formula  symmetry  case  theory  volume [Å³ per atom]
monoclinic AlBN2  Pm  (001)-plane biaxial strain: +1.2%  LDA  9.2